DFT (LDA) gives the (001) surface of ZrPd2Cu (space group Pmmn) (9.7 Å film) (remark: doubtful: it includes the strain energy of another functional's geometry) a surface energy per unit area of 2.09 J m-2. HISS gives an In₃PSb₂(11-20) slab (space group P-3m1, trigonal) (slab thickness = 6.0 Å) (remark: doubtful: it includes the strain energy of another functional's geometry) a surface energy per unit area of 0.58 J m-2. optB86b-vdW predicts that the (001) surface of Rh2Sn (space group Pnma) (16.0 Å film) (remark: doubtful: it includes the strain energy of another functional's geometry) has a surface energy per unit area of 1.86 J m-2. r²SCAN+SOC predicts that an AuZr₈(100) slab (space group I4/mmm, tetragonal) (slab thickness = 9.5 Å) has a surface energy per unit area of 1.80 J m-2. DFT (r2SCAN) predicts that the (10-11) surface of YNi6Ge6 (space group P6/mmm) (3.8 Å film) has a surface energy per unit area of 1.33 J m-2. TM predicts that an Ag₃RbTe₂(110) slab (space group C2/m, monoclinic) (slab thickness = 8.7 Å) (remark: doubtful: it includes the strain energy of another functional's geometry) has a surface energy per unit area of 0.38 J m-2. DFT (r2SCAN) gives an In₆PtSr₂(10-10) slab (space group P-3m1, trigonal) (slab thickness = 17.1 Å) a surface energy per unit area of 0.54 J m-2. HSE12 gives a GaAu₅Ba₂(100) slab (space group I4mm, tetragonal) (slab thickness = 16.3 Å) (remark: doubtful: it includes the strain energy of another functional's geometry) a surface energy per unit area of 0.59 J m-2. DFT-PBEsol gives an Al₂ZnW(100) slab (space group I-4m2, tetragonal) (slab thickness = 9.2 Å) a surface energy per unit area of 2.43 J m-2. hybrid DFT (HSE06) predicts that the (100) surface of Y3Ge2 (space group P4/mbm) (11.3 Å film) (remark: doubtful: it includes the strain energy of another functional's geometry) has a surface energy per unit area of 1.31 J m-2. DFT (r2SCAN) predicts that a CdPbSTe(11-20) slab (space group R3m, rhombohedral) (slab thickness = 6.3 Å) has a surface energy per unit area of 0.21 J m-2. DFT (r2SCAN) predicts that a Pd₅Se₄(001) slab (space group P2₁/c, monoclinic) (slab thickness = 10.8 Å) has a surface energy per unit area of 0.56 J m-2. PET-OMat-S (machine-learned potential) predicts that a Bi₂Mg₄N(100) slab (space group I4/mmm, tetragonal) (slab thickness = 8.7 Å) has a surface energy per unit area of 0.55 J m-2. DFT (LDA) predicts that a Zn₆RhY₂(11-20) slab (space group P-3m1, trigonal) (slab thickness = 5.6 Å) (remark: doubtful: it includes the strain energy of another functional's geometry) has a surface energy per unit area of 1.79 J m-2. PBEsol+D3(BJ) gives a Li₂KAs(010) slab (space group Pmmn, orthorhombic) (slab thickness = 9.9 Å) (remark: doubtful: it includes the strain energy of another functional's geometry) a surface energy per unit area of 0.66 J m-2. rigid-ion Morse (force field) predicts that an ilmenite-type zinc tin trioxide(0001) slab (space group R-3, rhombohedral) (slab thickness = 18.7 Å) has a surface energy per unit area of 0.87 J m-2. DFT-PBEsol gives an AlIn₂AsSb₂(100) slab (space group I-4m2, tetragonal) (slab thickness = 4.4 Å) a surface energy per unit area of 0.45 J m-2. PET-MAD-S 1.6 (machine-learned potential) predicts that the (010) surface of La4BBrCl4 (space group C2/m) (8.2 Å film) has a surface energy per unit area of 0.68 J m-2. DFT-PBEsol predicts that an AuPd₂Ca₃(010) slab (space group Cmmm, orthorhombic) (slab thickness = 14.8 Å) has a surface energy per unit area of 0.79 J m-2. DFT-PBEsol predicts that the (10-10) surface of Mn2Ga2Ge (space group P-3m1) (10.6 Å film) has a surface energy per unit area of 1.74 J m-2. DFT-PBEsol predicts that an AlZn₂NO₂(100) slab (space group Cmc2₁, orthorhombic) (slab thickness = 4.7 Å) has a surface energy per unit area of 0.95 J m-2. DFT (LDA) gives the (001) surface of KICl2 (space group C2/c) (4.3 Å film) (remark: doubtful: it includes the strain energy of another functional's geometry) a surface energy per unit area of 0.10 J m-2. hybrid DFT (HSE06) gives the (110) surface of Ti5Ru4Al (space group P4/mmm) (8.7 Å film) (remark: doubtful: it includes the strain energy of another functional's geometry) a surface energy per unit area of 2.55 J m-2. DFT-PBEsol gives a Cu₂Hf(10-11) slab (space group P6/mmm, hexagonal) (slab thickness = 15.6 Å) a surface energy per unit area of 1.89 J m-2.